## bismuth indium sulfide BiInS₃, free-standing 2D crystal
PBEsol results
ionization energy: 6.43 eV

## tetragonal barium strontium niobium oxide BaSrNb₂O₆ (#123)
PBE results
bulk modulus: 172 GPa

## tetragonal barium zirconium titanium oxide Ba₂ZrTiO₆ (#123), +0.8% uniaxial strain along [001]
PBE results
mean transverse strain: -0.190 %

## YbPd2Pb2 (I4/mmm), at 1.5 GPa
r2SCAN results
volume: 24.3 Å³/atom

## orthorhombic ZrTiO₄ (zirconium titanate) (#18)
r2SCAN results
mean electron mass: 3.61 m_e

## tetragonal Ni-Cu-Al compound NiCuAl₂ (#123)
LDA results
volume: 11.9 Å³/atom

## orthorhombic cobalt tungsten phosphide CoWP (#62), -2.4% biaxial strain in the (001) plane
PBE results
volume: 11.9 Å³/atom

## LaAlInN3 (P3m1)
PBEsol results
bulk modulus: 163 GPa

## rhombohedral lithium manganese cobalt oxide Li₄MnCo₃O₈ (#166)
LDA results
remark: doubtful: it includes the strain energy of another functional's geometry
energy of formation: -1.93 eV/atom

## tetragonal WO3 (P4/ncc), +3.6% biaxial strain in the (001) plane
WC results
remark: doubtful
mean electron mass: 0.23 m_e
expt.: unstrained WO3 (P21/c): electron mass 0.9 m_e (298 K, approximate value)

## rhombohedral SiGe (#166)
LDA results
computed band gap: 0.32 eV
expt.: Si0.5Ge0.5 (alloy, amorphous): optical gap 1.43 eV (film, hydrogenated a-Si,Ge:H, about 50 at.% Ge, magnetron sputtered, Tauc plot)

## CoO (P42/mmc), on the lattice of PdO
PET-OMat-S (machine-learned potential) results
lowest optical phonon at the zone centre (negative if imaginary): 145.2 cm⁻¹